Relaxed structures from a DFT study of these cases:
- WF6 adsorbed on bare W(110)
- the reaction WF6 → WF5* + F* on bare W(110)

They can include metastable forms and reference structures, such as a clean host or a free molecule. Learned potentials proposed many of the starting structures, and made any amorphous part.

A slab (F6W65), relaxed in r2SCAN+rVV10 with the first 32 atoms held:
71
Lattice="10.9511 0 0 -3.6504 10.3248 0 0 0 25" pbc="T T F"
W 0.913 1.291 6
W 3.65 1.291 6
W 6.388 1.291 6
W 9.126 1.291 6
W 0 3.872 6
W 2.738 3.872 6
W 5.476 3.872 6
W 8.213 3.872 6
W -0.913 6.453 6
W 1.825 6.453 6
W 4.563 6.453 6
W 7.301 6.453 6
W -1.825 9.034 6
W 0.913 9.034 6
W 3.65 9.034 6
W 6.388 9.034 6
W 0 0 8.235
W 2.738 0 8.235
W 5.476 0 8.235
W 8.213 0 8.235
W -0.913 2.581 8.235
W 1.825 2.581 8.235
W 4.563 2.581 8.235
W 7.301 2.581 8.235
W -1.825 5.162 8.235
W 0.913 5.162 8.235
W 3.65 5.162 8.235
W 6.388 5.162 8.235
W -2.738 7.744 8.235
W 0 7.744 8.235
W 2.738 7.744 8.235
W 5.476 7.744 8.235
W 0.896 1.304 10.486
W 3.644 1.295 10.473
W 6.384 1.279 10.482
W 9.112 1.302 10.493
W 0.008 3.875 10.471
W 2.747 3.865 10.479
W 5.484 3.861 10.486
W 8.235 3.869 10.477
W -0.911 6.458 10.482
W 1.826 6.453 10.479
W 4.562 6.45 10.468
W 7.301 6.454 10.468
W -1.83 9.038 10.474
W 0.907 9.033 10.48
W 3.649 9.031 10.462
W 6.376 9.043 10.477
W 2.732 -0.001 12.634
W 1.85 2.592 12.624
W -1.821 5.181 12.618
W 0.922 5.164 12.631
W 3.666 5.169 12.634
W 6.409 5.213 12.603
W -0.01 7.741 12.642
W 2.742 7.723 12.624
W 5.472 7.737 12.611
W -2.738 7.75 12.638
W -3.63 10.312 12.604
W 1.793 10.276 12.606
W 4.554 2.603 12.679
W 7.336 2.559 12.711
W 4.525 10.315 12.726
W -0.917 2.596 12.768
F 5.986 2.64 14.419
F 9.805 2.374 14.803
F 4.973 10.28 14.777
W 7.835 1.76 15.283
F 6.419 0.778 15.939
F 7.621 3.401 16.074
F 8.937 1.31 16.729

A slab (F6W65), relaxed in r2SCAN+rVV10 with the first 32 atoms held:
71
Lattice="10.9511 0 0 -3.6504 10.3248 0 0 0 25" pbc="T T F"
W 0.913 1.291 6
W 3.65 1.291 6
W 6.388 1.291 6
W 9.126 1.291 6
W 0 3.872 6
W 2.738 3.872 6
W 5.476 3.872 6
W 8.213 3.872 6
W -0.913 6.453 6
W 1.825 6.453 6
W 4.563 6.453 6
W 7.301 6.453 6
W -1.825 9.034 6
W 0.913 9.034 6
W 3.65 9.034 6
W 6.388 9.034 6
W 0 0 8.235
W 2.738 0 8.235
W 5.476 0 8.235
W 8.213 0 8.235
W -0.913 2.581 8.235
W 1.825 2.581 8.235
W 4.563 2.581 8.235
W 7.301 2.581 8.235
W -1.825 5.162 8.235
W 0.913 5.162 8.235
W 3.65 5.162 8.235
W 6.388 5.162 8.235
W -2.738 7.744 8.235
W 0 7.744 8.235
W 2.738 7.744 8.235
W 5.476 7.744 8.235
W 0.906 1.3 10.475
W 3.645 1.283 10.483
W 6.379 1.295 10.494
W 9.116 1.294 10.471
W 5.448 3.833 10.47
W -0.016 3.882 10.474
W 2.745 3.864 10.494
W 8.219 3.87 10.473
W 1.832 6.445 10.471
W -0.922 6.459 10.488
W 4.56 6.458 10.473
W 7.311 6.467 10.468
W -1.818 9.045 10.46
W 0.923 9.031 10.475
W 3.666 9.023 10.474
W 6.397 9.027 10.488
W -0.012 0.033 12.622
W 2.749 0.016 12.608
W 1.791 2.557 12.609
W 9.992 2.589 12.632
W 0.89 5.148 12.623
W 6.425 5.215 12.556
W 0.035 7.744 12.622
W 2.761 7.703 12.632
W 1.813 10.285 12.609
W 4.557 10.298 12.623
W 7.313 2.548 12.682
W -1.813 5.15 12.746
W 3.615 5.162 12.682
W -2.684 7.819 12.668
W 5.46 7.751 12.746
W 4.56 2.577 12.77
F 6.033 2.464 14.327
F 3.964 3.929 14.327
W 7.111 6.184 14.773
F -2.688 7.813 14.787
F 8.845 5.289 14.997
F 5.689 7.522 14.997
F 6.229 4.936 15.81

A slab (F6W65), relaxed in r2SCAN+rVV10 with the first 32 atoms held:
71
Lattice="10.9511 0 0 -3.6504 10.3248 0 0 0 25" pbc="T T F"
W 0.913 1.291 6
W 3.65 1.291 6
W 6.388 1.291 6
W 9.126 1.291 6
W 0 3.872 6
W 2.738 3.872 6
W 5.476 3.872 6
W 8.213 3.872 6
W -0.913 6.453 6
W 1.825 6.453 6
W 4.563 6.453 6
W 7.301 6.453 6
W -1.825 9.034 6
W 0.913 9.034 6
W 3.65 9.034 6
W 6.388 9.034 6
W 0 0 8.235
W 2.738 0 8.235
W 5.476 0 8.235
W 8.213 0 8.235
W -0.913 2.581 8.235
W 1.825 2.581 8.235
W 4.563 2.581 8.235
W 7.301 2.581 8.235
W -1.825 5.162 8.235
W 0.913 5.162 8.235
W 3.65 5.162 8.235
W 6.388 5.162 8.235
W -2.738 7.744 8.235
W 0 7.744 8.235
W 2.738 7.744 8.235
W 5.476 7.744 8.235
W 0.906 1.292 10.475
W 3.649 1.287 10.468
W 6.381 1.298 10.48
W 9.123 1.294 10.471
W -0.004 3.874 10.472
W 2.745 3.859 10.473
W 5.459 3.88 10.492
W 8.195 3.88 10.489
W 1.843 6.442 10.479
W 4.575 6.438 10.493
W -0.907 6.452 10.47
W 7.307 6.456 10.471
W -1.823 9.035 10.483
W 0.919 9.029 10.474
W 3.648 9.036 10.47
W 6.384 9.038 10.479
W -0.005 0.013 12.641
W 8.212 0.025 12.634
W 1.799 2.565 12.624
W 7.328 2.601 12.625
W 10.032 2.588 12.636
W -1.801 5.182 12.63
W 0.907 5.152 12.62
W 0.005 7.732 12.635
W -2.724 7.759 12.618
W 2.739 7.758 12.618
W 5.476 7.788 12.605
W -0.917 10.31 12.612
W 1.84 10.304 12.614
W 4.508 2.577 12.71
W 6.437 5.186 12.747
W 3.645 5.139 12.756
F 4.954 2.003 14.665
F 3.681 5.47 14.807
F 6.316 5.493 14.793
W 5.03 3.985 15.258
F 6.571 3.204 15.933
F 3.541 3.248 16.063
F 5.049 5.078 16.776

A slab (F6W65), relaxed in r2SCAN+rVV10 with the first 32 atoms held:
71
Lattice="10.9511 0 0 -3.6504 10.3248 0 0 0 25" pbc="T T F"
W 0.913 1.291 6
W 3.65 1.291 6
W 6.388 1.291 6
W 9.126 1.291 6
W 0 3.872 6
W 2.738 3.872 6
W 5.476 3.872 6
W 8.213 3.872 6
W -0.913 6.453 6
W 1.825 6.453 6
W 4.563 6.453 6
W 7.301 6.453 6
W -1.825 9.034 6
W 0.913 9.034 6
W 3.65 9.034 6
W 6.388 9.034 6
W 0 0 8.235
W 2.738 0 8.235
W 5.476 0 8.235
W 8.213 0 8.235
W -0.913 2.581 8.235
W 1.825 2.581 8.235
W 4.563 2.581 8.235
W 7.301 2.581 8.235
W -1.825 5.162 8.235
W 0.913 5.162 8.235
W 3.65 5.162 8.235
W 6.388 5.162 8.235
W -2.738 7.744 8.235
W 0 7.744 8.235
W 2.738 7.744 8.235
W 5.476 7.744 8.235
W 0.914 1.288 10.48
W 3.652 1.289 10.47
W 6.388 1.293 10.473
W 9.127 1.29 10.479
W -0.002 3.868 10.468
W 2.725 3.879 10.483
W 5.462 3.881 10.479
W 8.211 3.871 10.473
W -0.9 6.445 10.483
W 1.843 6.441 10.497
W 4.552 6.463 10.482
W 7.303 6.452 10.47
W -1.822 9.032 10.473
W 0.925 9.025 10.483
W 3.654 9.038 10.468
W 6.391 9.034 10.48
W 5.481 0.017 12.613
W 8.21 0.01 12.628
W 1.823 2.56 12.62
W 4.562 2.557 12.608
W 7.3 2.582 12.635
W 10.028 2.581 12.628
W 6.41 5.171 12.608
W 9.112 5.152 12.613
W -2.735 7.745 12.636
W -0.035 7.768 12.603
W 5.495 7.752 12.62
W -3.645 10.321 12.639
W -0.913 10.322 12.636
W 0.924 5.13 12.74
W 2.772 7.744 12.74
W 3.602 5.197 12.769
F 4.265 4.727 14.712
F 0.725 5.649 14.76
F 2.218 7.757 14.76
W 2.676 5.851 15.371
F 2.395 4.205 16.134
F 4.134 6.663 16.135
F 1.662 6.568 16.773

A slab (F6W65), relaxed in r2SCAN+rVV10 with the first 32 atoms held:
71
Lattice="10.9511 0 0 -3.6504 10.3248 0 0 0 25" pbc="T T F"
W 0.913 1.291 6
W 3.65 1.291 6
W 6.388 1.291 6
W 9.126 1.291 6
W 0 3.872 6
W 2.738 3.872 6
W 5.476 3.872 6
W 8.213 3.872 6
W -0.913 6.453 6
W 1.825 6.453 6
W 4.563 6.453 6
W 7.301 6.453 6
W -1.825 9.034 6
W 0.913 9.034 6
W 3.65 9.034 6
W 6.388 9.034 6
W 0 0 8.235
W 2.738 0 8.235
W 5.476 0 8.235
W 8.213 0 8.235
W -0.913 2.581 8.235
W 1.825 2.581 8.235
W 4.563 2.581 8.235
W 7.301 2.581 8.235
W -1.825 5.162 8.235
W 0.913 5.162 8.235
W 3.65 5.162 8.235
W 6.388 5.162 8.235
W -2.738 7.744 8.235
W 0 7.744 8.235
W 2.738 7.744 8.235
W 5.476 7.744 8.235
W 0.904 1.281 10.469
W 3.62 1.306 10.486
W 6.379 1.298 10.469
W 9.121 1.278 10.475
W -0.002 3.823 10.467
W 2.735 3.875 10.472
W 5.462 3.885 10.471
W 8.217 3.871 10.486
W 7.311 6.447 10.475
W -0.911 6.452 10.485
W 1.832 6.468 10.467
W 4.553 6.461 10.485
W -1.81 9.021 10.484
W 0.918 9.029 10.486
W 3.657 9.046 10.459
W 6.397 9.026 10.473
W -0.003 0.006 12.616
W 5.464 0.03 12.618
W 8.224 0.015 12.604
W 4.558 2.597 12.614
W 7.247 2.566 12.611
W 0.954 5.193 12.567
W 6.384 5.156 12.626
W -2.72 7.708 12.637
W 5.519 7.749 12.617
W -0.919 10.307 12.619
W -0.9 2.554 12.668
W 9.092 5.144 12.682
W 3.68 5.164 12.722
W 2.783 7.823 12.666
W -0.011 7.754 12.752
W 1.816 2.583 12.871
F 9.587 3.815 14.285
F 1.911 2.587 14.751
W 1.633 6.171 14.775
F 2.793 7.796 14.78
F 3.364 5.279 14.986
F 0.226 7.533 14.988
F 0.716 4.969 15.83

A slab (F6W65), relaxed in r2SCAN+rVV10 with the first 32 atoms held:
71
Lattice="10.9511 0 0 -3.6504 10.3248 0 0 0 25" pbc="T T F"
W 0.913 1.291 6
W 3.65 1.291 6
W 6.388 1.291 6
W 9.126 1.291 6
W 0 3.872 6
W 2.738 3.872 6
W 5.476 3.872 6
W 8.213 3.872 6
W -0.913 6.453 6
W 1.825 6.453 6
W 4.563 6.453 6
W 7.301 6.453 6
W -1.825 9.034 6
W 0.913 9.034 6
W 3.65 9.034 6
W 6.388 9.034 6
W 0 0 8.235
W 2.738 0 8.235
W 5.476 0 8.235
W 8.213 0 8.235
W -0.913 2.581 8.235
W 1.825 2.581 8.235
W 4.563 2.581 8.235
W 7.301 2.581 8.235
W -1.825 5.162 8.235
W 0.913 5.162 8.235
W 3.65 5.162 8.235
W 6.388 5.162 8.235
W -2.738 7.744 8.235
W 0 7.744 8.235
W 2.738 7.744 8.235
W 5.476 7.744 8.235
W 0.925 1.285 10.487
W 3.65 1.291 10.503
W 6.376 1.296 10.487
W 9.126 1.29 10.469
W 0.017 3.859 10.48
W 2.746 3.861 10.484
W 5.481 3.879 10.463
W 8.222 3.87 10.473
W -0.909 6.446 10.473
W 1.825 6.453 10.465
W 4.559 6.461 10.473
W 7.301 6.453 10.482
W -1.831 9.027 10.463
W 0.905 9.045 10.485
W 3.633 9.047 10.48
W 6.38 9.036 10.473
W 8.209 0.012 12.633
W -0.908 2.569 12.633
W 7.334 2.603 12.617
W -1.816 5.155 12.642
W 0.928 5.159 12.63
W 3.657 5.205 12.608
W 6.404 5.185 12.619
W -0.006 7.701 12.608
W 2.723 7.747 12.63
W 8.197 7.721 12.619
W 5.467 7.751 12.642
W 7.267 10.303 12.618
W 1.802 2.596 12.723
W 4.607 2.643 12.677
W -0.957 10.263 12.677
W 1.849 10.309 12.723
F 4.653 2.834 14.791
F -1.004 10.073 14.791
F 5.158 0.171 14.912
F 2.138 2.414 14.913
W 3.648 1.292 15.474
F 2.496 0.937 16.885
F 4.799 1.649 16.886

A slab (F6W65), relaxed in r2SCAN+rVV10 with the first 32 atoms held:
71
Lattice="10.9511 0 0 -3.6504 10.3248 0 0 0 25" pbc="T T F"
W 0.913 1.291 6
W 3.65 1.291 6
W 6.388 1.291 6
W 9.126 1.291 6
W 0 3.872 6
W 2.738 3.872 6
W 5.475 3.872 6
W 8.213 3.872 6
W -0.913 6.453 6
W 1.825 6.453 6
W 4.563 6.453 6
W 7.301 6.453 6
W -1.825 9.034 6
W 0.913 9.034 6
W 3.65 9.034 6
W 6.388 9.034 6
W 0 0 8.235
W 2.738 0 8.235
W 5.476 0 8.235
W 8.213 0 8.235
W -0.913 2.581 8.235
W 1.825 2.581 8.235
W 4.563 2.581 8.235
W 7.301 2.581 8.235
W -1.825 5.162 8.235
W 0.913 5.162 8.235
W 3.65 5.162 8.235
W 6.388 5.162 8.235
W -2.738 7.744 8.235
W 0 7.744 8.235
W 2.738 7.744 8.235
W 5.475 7.744 8.235
W 0.928 1.276 10.482
W 3.648 1.287 10.473
W 6.379 1.299 10.49
W 9.119 1.292 10.473
W 0.025 3.853 10.473
W 2.756 3.866 10.475
W 5.503 3.899 10.465
W 8.225 3.869 10.488
W -0.903 6.438 10.475
W 1.828 6.454 10.472
W 4.562 6.465 10.471
W 7.297 6.456 10.488
W -1.843 9.008 10.452
W 0.895 9.04 10.487
W 6.369 9.038 10.47
W 3.63 9.051 10.486
W 8.189 0.02 12.633
W -0.874 2.577 12.623
W 4.595 2.646 12.646
W 0.933 5.145 12.626
W -1.75 5.176 12.624
W 3.646 5.211 12.615
W 0.011 7.695 12.623
W 5.472 7.735 12.639
W 8.197 7.729 12.595
W 2.734 7.757 12.632
W 7.241 10.312 12.616
W 1.868 2.555 12.75
W 7.38 2.588 12.665
W 6.364 5.2 12.653
W -0.975 10.229 12.676
W 5.431 0.02 12.751
F 7.119 4.029 14.238
W 3.648 1.289 14.716
F 4.782 2.9 14.828
F 5.271 0.152 14.914
F 2.033 2.442 14.911
F -1.145 10.008 14.872
F 3.653 1.299 16.629

A slab (F6W65, net moment 1 μB), relaxed in r2SCAN+rVV10 with the first 32 atoms held:
71
Lattice="10.9511 0 0 -3.6504 10.3248 0 0 0 25" pbc="T T F"
W 0.913 1.291 6
W 3.65 1.291 6
W 6.388 1.291 6
W 9.126 1.291 6
W 0 3.872 6
W 2.738 3.872 6
W 5.475 3.872 6
W 8.213 3.872 6
W -0.913 6.453 6
W 1.825 6.453 6
W 4.563 6.453 6
W 7.301 6.453 6
W -1.825 9.034 6
W 0.913 9.034 6
W 3.65 9.034 6
W 6.388 9.034 6
W 0 0 8.235
W 2.738 0 8.235
W 5.476 0 8.235
W 8.213 0 8.235
W -0.913 2.581 8.235
W 1.825 2.581 8.235
W 4.563 2.581 8.235
W 7.301 2.581 8.235
W -1.825 5.162 8.235
W 0.913 5.162 8.235
W 3.65 5.162 8.235
W 6.388 5.162 8.235
W -2.738 7.744 8.235
W 0 7.744 8.235
W 2.738 7.744 8.235
W 5.475 7.744 8.235
W 0.911 1.285 10.471
W 3.64 1.297 10.477
W 6.387 1.292 10.474
W 9.124 1.29 10.479
W 0.008 3.865 10.485
W 2.725 3.881 10.499
W 5.466 3.88 10.477
W 8.212 3.872 10.468
W -0.901 6.445 10.477
W 1.834 6.448 10.485
W 4.568 6.457 10.472
W 7.303 6.453 10.474
W -1.825 9.032 10.474
W 0.912 9.035 10.468
W 3.65 9.037 10.479
W 6.389 9.034 10.481
W 5.475 0.003 12.64
W 8.211 0.002 12.644
W 4.587 2.564 12.606
W 7.298 2.581 12.64
W 10.018 2.561 12.617
W 6.396 5.168 12.623
W 9.11 5.151 12.623
W -2.733 7.74 12.638
W 0.005 7.762 12.623
W 2.75 7.77 12.617
W 5.486 7.753 12.635
W -0.915 10.315 12.623
W 7.295 10.312 12.635
W 1.826 2.564 12.705
W 0.878 5.187 12.71
W 3.667 5.168 12.705
F 2.018 2.805 14.865
F 3.503 4.906 14.866
F 0.96 5.128 14.856
W 2.17 4.273 16.186
F 0.736 3.469 17.013
F 2.451 5.891 17.014
F 3.34 3.444 17.366

A slab (F6W65), relaxed in r2SCAN+rVV10 with the first 32 atoms held:
71
Lattice="10.9511 0 0 -3.6504 10.3248 0 0 0 25" pbc="T T F"
W 0.913 1.291 6
W 3.65 1.291 6
W 6.388 1.291 6
W 9.126 1.291 6
W 0 3.872 6
W 2.738 3.872 6
W 5.476 3.872 6
W 8.213 3.872 6
W -0.913 6.453 6
W 1.825 6.453 6
W 4.563 6.453 6
W 7.301 6.453 6
W -1.825 9.034 6
W 0.913 9.034 6
W 3.65 9.034 6
W 6.388 9.034 6
W 0 0 8.235
W 2.738 0 8.235
W 5.476 0 8.235
W 8.213 0 8.235
W -0.913 2.581 8.235
W 1.825 2.581 8.235
W 4.563 2.581 8.235
W 7.301 2.581 8.235
W -1.825 5.162 8.235
W 0.913 5.162 8.235
W 3.65 5.162 8.235
W 6.388 5.162 8.235
W -2.738 7.744 8.235
W 0 7.744 8.235
W 2.738 7.744 8.235
W 5.476 7.744 8.235
W 0.903 1.286 10.474
W 3.646 1.298 10.484
W 6.38 1.302 10.473
W 9.122 1.293 10.478
W 0.002 3.862 10.478
W 2.731 3.87 10.505
W 5.467 3.875 10.483
W 8.211 3.869 10.473
W -0.9 6.441 10.475
W 1.832 6.447 10.485
W 4.559 6.466 10.476
W 7.304 6.453 10.47
W -1.823 9.031 10.473
W 0.926 9.027 10.465
W 3.65 9.043 10.47
W 6.39 9.034 10.479
W 5.461 0.006 12.617
W 8.215 0.021 12.629
W -0.905 2.566 12.633
W 7.272 2.591 12.638
W 9.122 5.148 12.625
W 6.411 5.175 12.624
W -0.006 7.737 12.61
W 8.21 7.736 12.641
W 5.507 7.77 12.612
W -0.922 10.263 12.608
W 7.294 10.321 12.636
W 4.571 2.541 12.691
W 1.791 2.562 12.677
W 0.893 5.17 12.706
W 3.697 5.215 12.659
W 2.728 7.773 12.699
F 3.155 2.63 14.295
F 3.557 5.267 14.814
F 1.164 5.207 14.855
F 2.751 7.523 14.869
W 2.364 6.079 16.161
F 1.439 5.093 17.377
F 2.944 7.291 17.389
